DFT results

B1WC gives HgBiOS (C2) a calculated bandgap energy of 2.5 eV.